Calculations on In3GaP4 [Cm, No. 8] with DFT (PBE) yield an enthalpy of formation of -0.26 eV atom⁻¹.
Calculations on Pb2SnTiO6 [P4mm] with DFT (PBEsol) yield an enthalpy of formation of -1.94 eV atom⁻¹.
Calculations on Ge2Ga2O5 [P-3m1, No. 164] with DFT-LDA (remark: doubtful: it includes the strain energy of another functional's geometry) yield an enthalpy of formation of -1.39 eV atom⁻¹.
Calculations on Ge4SeTe3 [P4/mmm, No. 123] with LAK (remark: doubtful: it includes the strain energy of another functional's geometry) yield an enthalpy of formation of 0.13 eV atom⁻¹.
With r2SCAN+rVV10, we obtain for BiGaSe2Te [R3m] (remark: doubtful: it includes the strain energy of another functional's geometry) an enthalpy of formation of -0.34 eV atom⁻¹.
Calculations on TaVS5 [C2/m, No. 12] with DFT (PBEsol) yield an enthalpy of formation of -0.43 eV atom⁻¹.
Calculations on MoCrC2Se2 [P2/m, No. 10] with DFT-LDA (remark: doubtful: it includes the strain energy of another functional's geometry) yield an enthalpy of formation of 0.58 eV atom⁻¹.
Experiment gives W2C (phase not stated) a formation enthalpy of -6.3 kcal/mol (298 K, combustion calorimetry). With PW91, we obtain for W2C [Pnnm, No. 58] (remark: doubtful: it includes the strain energy of another functional's geometry) an enthalpy of formation of -0.06 eV atom⁻¹.
With DFT-LDA, we obtain for MoSn2Te6 [R-3, No. 148] an enthalpy of formation of -0.11 eV atom⁻¹.
With MACE-MPA-0 (machine-learned potential), we obtain for Sr2TiNbO6 [Fm-3m, No. 225] an enthalpy of formation of -3.12 eV atom⁻¹.
Calculations on AlB3N2P2 [P3m1, No. 156] with rev-vdW-DF2 yield an enthalpy of formation of -0.12 eV atom⁻¹.
Calculations on MnRuPtCo [P4mm] with DFT-LDA (remark: not the ground state; doubtful: it includes the strain energy of another functional's geometry) yield an enthalpy of formation of 0.15 eV atom⁻¹.
With MACE-MPA-0+D3(BJ) (machine-learned potential), we obtain for HfZr2SnO8 [C222, No. 21] an enthalpy of formation of -3.14 eV atom⁻¹.
With optB88-vdW, we obtain for TaWS3Te [P3m1] an enthalpy of formation of -0.84 eV atom⁻¹.
With DFT (r2SCAN), we obtain for Pb2ZrSnO6 [P4mm, No. 99] (remark: doubtful: it includes the strain energy of another functional's geometry) an enthalpy of formation of -2.19 eV atom⁻¹.
Calculations on Ta5Nb3C8 [R3m, No. 160] with PET-OMAD-S (machine-learned potential) yield an enthalpy of formation of -0.67 eV atom⁻¹.
In experiments on AlAs (F-43m), the formation enthalpy is -28 kcal/mol. Calculations on rock-salt AlAs [Fm-3m] with WC (remark: doubtful: it includes the strain energy of another functional's geometry) yield an enthalpy of formation of -0.24 eV atom⁻¹.
Calculations on In4PbSiP4 [Amm2, No. 38] with DFT (PBEsol) yield an enthalpy of formation of 0.10 eV atom⁻¹.
Calculations on Sn2GeSi [R3m] with SevenNet-l3i5 (machine-learned potential) yield an enthalpy of formation of 0.12 eV atom⁻¹.
Calculations on Ta3NbS8 [Imm2] with PET-OMAD-S (machine-learned potential) (remark: doubtful: it includes the strain energy of another functional's geometry) yield an enthalpy of formation of -1.13 eV atom⁻¹.
With DFT (PBE), we obtain for ZrTiS4 [Cmmm, No. 65] an enthalpy of formation of -1.28 eV atom⁻¹.
Calculations on La2YAlO6 [Pm] with SevenNet-l3i5 (machine-learned potential) yield an enthalpy of formation of -3.28 eV atom⁻¹.
Calculations on SnGe2Te3 [P4/mmm] with MACE-MPA-0 (machine-learned potential) yield an enthalpy of formation of -0.15 eV atom⁻¹.
Calculations on InB3N3P [Pmm2, No. 25] with PET-OMat-S+D3(BJ) (machine-learned potential) yield an enthalpy of formation of -0.07 eV atom⁻¹.